Calculated properties

r2SCAN+rVV10 with HSE06 band edges run on Fm-3m HoAs(100) on P63/mmc SrIn2P2(0001) (remark: this method failed a lab check: a barrier's change between two metals on one substrate; 4f levels left out) finished: ΦBn = 0.791 eV, ΦBp = 0.212 eV